Compound & System & Functional & Remark & Result \\
\hline
Si0.5Ge0.5(100)-2×1 with one F saturating the dangling bond of each dimer atom & etch step (*Ge)(*GeF)(*Si)SiF + HF(g) → (*Ge)(*GeF)SiF2 + *SiH (HF breaking the Si-Si back bond), central Si, starting bonds to F/Si/Ge/Ge = 1.59/2.35/2.39/2.47 Å, dissociation of the 2.35 Å bond, 1.22 nm² per cell & r2SCAN+rVV10 & its k-points omit Γ, so the gap may be too wide; one random arrangement of the alloy & calculated HOMO–LUMO gap of the thin slab before the step, including surface states 1.41 eV; calculated band gap of the thin slab at the transition state, including surface states 1.39 eV; calculated electronic band gap of the product-adsorbed thin slab, with surface states included 1.57 eV \\
fluorinated α-Al2O3(1-102), with 8.2 terminal F and 8.2 bridging F per nm² & etch step *AlF3 + HF(g) → *AlF3-F + H (on 1 O) (HF splitting its H-F bond), 1.22 nm² cell & HSE06-D3(BJ)//r2SCAN+rVV10 & the surface is metastable, as it has a lower form & calculated HOMO–LUMO gap of the thin slab before the step, including surface states 7.52 eV; highest occupied orbital energy of the initial slab on the absolute vacuum scale -12.47 eV; vacuum-aligned LUMO level of the starting slab -4.95 eV \\
amorphous Si3N4 with 4.3 F and 4.3 NH per nm² & etch step (*N)SiF3 + H2O(g) → *NH + SiF3(OH)(g) (H2O breaking the last Si-N back bond; once the site has reacted with 2 HF), at the Si that starts bonded to F at 1.57, F at 1.57, F at 1.58 and N at 1.68 Å, whose 1.68 Å bond breaks, 1.16 nm² cell & r2SCAN+rVV10 & one patch of a glass that a learned potential made; one site of one small amorphous model; the reference surface relaxed to a lower form; the surface is metastable, as it has a lower form & calculated HOMO–LUMO gap of the thin slab before the step, including surface states 4.22 eV \\
Si(110) surface with each topmost Si atom bonded to one H atom & etch step (*Si)(*SiH)2SiF + HF(g) → (*Si)(*SiH)SiF2 + *SiH2 (HF breaking the Si-Si chain bond), 1.25 nm² supercell & HSE06-D3(BJ)//r2SCAN+rVV10 & its k-points omit Γ, so the gap may be too wide & calculated HOMO–LUMO gap of the thin slab before the step, including surface states 2.51 eV; highest occupied orbital energy of the initial slab on the absolute vacuum scale -5.70 eV; vacuum-aligned LUMO level of the starting slab -3.18 eV; calculated band gap of the thin slab at the transition state, including surface states 2.49 eV; calculated electronic band gap of the product-adsorbed thin slab, with surface states included 2.49 eV \\
Ge(110) surface with each topmost Ge atom bonded to one H atom & etch step (*Ge)(*GeH)GeF2 + F2(g) → (*Ge)GeF3 + *GeHF (F2 breaking the Ge-Ge chain bond; once the site has reacted with 1 HF), 1.36 nm² supercell & HSE06-D3(BJ)//r2SCAN+rVV10 & its k-points omit Γ, so the gap may be too wide & calculated HOMO–LUMO gap of the thin slab before the step, including surface states 2.40 eV; highest occupied orbital energy of the initial slab on the absolute vacuum scale -5.41 eV; vacuum-aligned LUMO level of the starting slab -3.01 eV; calculated electronic band gap of the product-adsorbed thin slab, with surface states included 2.42 eV \\
OH-functionalized amorphous Ta2O5 at 4.7 OH/nm² & etch step *Ta + *OH + HF(g) → *Ta-F + H2O(g) (HF turning OH into H2O), at a site with one Ta that starts bonded to O at 1.88, O at 1.93, O at 1.98, O at 2.01, O at 2.02 and O at 2.14 Å, 1.27 nm² cell & HSE06-D3(BJ)//r2SCAN+rVV10 & one patch of a glass that a learned potential made; the saddle covers only a later part of the step; the surface is metastable, as it has a lower form & calculated band gap of the thin slab at the transition state, including surface states 4.78 eV \\
amorphous SiO2 with a surface F coverage of 4.1 nm⁻² & etch step (*O)SiF3 + H2O(g) → *OH + SiF3(OH)(g) (H2O breaking the last Si-O back bond; once the site has reacted with 1 HF), at the silicon atom originally bound to fluorine at 1.56, 1.57 and 1.57 Å and to oxygen at 1.61 Å, with the 1.61 Å bond being cleaved, 1.45 nm² slab model & HSE06-D3(BJ)//r2SCAN+rVV10 & one edge is a state of the slab's back; one patch of a glass that a learned potential made; one site of one small amorphous model; the surface is metastable, as it has a lower form & calculated HOMO–LUMO gap of the thin slab before the step, including surface states 7.62 eV; highest occupied orbital energy of the initial slab on the absolute vacuum scale -9.85 eV; vacuum-aligned LUMO level of the starting slab -2.23 eV; calculated band gap of the thin slab at the transition state, including surface states 7.59 eV; calculated Eg (thin slab with surface states, after the step, any gaseous product desorbed) 7.54 eV; top of the slab's occupied states relative to vacuum at the end of the step, with any evolved gas removed -9.35 eV \\
4H-SiC(0001), with one F on each top Si atom & etch step (*C)3SiF + H(g) → (*C)2SiHF + *C• (H• breaking the Si-C back bond, from the Si side), 0.98 nm² cell & HSE06-D3(BJ)//r2SCAN+rVV10 & on the hexagonally stacked one of this polytype's two terraces & calculated HOMO–LUMO gap of the thin slab before the step, including surface states 3.38 eV; highest occupied orbital energy of the initial slab on the absolute vacuum scale -9.10 eV; vacuum-aligned LUMO level of the starting slab -5.72 eV; calculated band gap of the thin slab at the transition state, including surface states 2.23 eV; calculated electronic band gap of the product-adsorbed thin slab, with surface states included 2.26 eV \\
bare (10-10) surface of GaN & etch step HCl(g) → Cl (on 1 Ga) + H (on 1 N) (HCl splitting its H-Cl bond, starting over Ga and N), 0.99 nm² supercell & r2SCAN+rVV10 & - & calculated HOMO–LUMO gap of the thin slab before the step, including surface states 1.92 eV; calculated electronic band gap of the product-adsorbed thin slab, with surface states included 1.99 eV \\
clean InP(110) surface & reaction Al(CH3)3(g) → Al(CH3)2* + CH3* (dissociative adsorption; Al(CH3)2 goes to the P atom and CH3 to the In atom) at two bonded surface atoms (bare In and bare P), 1.47 nm² surface cell & HSE06-D3(BJ)//r2SCAN+rVV10 & its k-points omit Γ, so the gap may be too wide & calculated HOMO–LUMO gap of the thin slab before reaction (including surface states) 2.37 eV; top of the slab's occupied states referenced to vacuum before the step -5.83 eV; E_LUMO − E_vac of the slab before reaction -3.46 eV; calculated thin-slab band gap including surface states at the transition state 2.43 eV; calculated final-state thin-slab band gap (products adsorbed, surface states included) 2.45 eV \\
bare (10-10) surface of AlN & etch step PF3(g) → F (on 1 Al) + PF2 (on 1 Al and 1 N) (PF3 breaking its P-F bond), 0.93 nm² supercell & HSE06-D3(BJ)//r2SCAN+rVV10 & - & calculated HOMO–LUMO gap of the thin slab before the step, including surface states 3.89 eV; highest occupied orbital energy of the initial slab on the absolute vacuum scale -6.34 eV; vacuum-aligned LUMO level of the starting slab -2.45 eV; calculated electronic band gap of the product-adsorbed thin slab, with surface states included 3.59 eV \\
bare a-InGaZnO4 & etch step CF3I(g) → CF3 (on 1 O) + I (on 2 Zn) (CF3I breaking its C-I bond), 1.16 nm² supercell & HSE06-D3(BJ)//r2SCAN+rVV10 & one patch of a glass that a learned potential made & calculated HOMO–LUMO gap of the thin slab before the step, including surface states 2.99 eV; highest occupied orbital energy of the initial slab on the absolute vacuum scale -8.03 eV; vacuum-aligned LUMO level of the starting slab -5.04 eV; calculated band gap of the thin slab at the transition state, including surface states 2.23 eV; calculated electronic band gap of the product-adsorbed thin slab, with surface states included 2.82 eV \\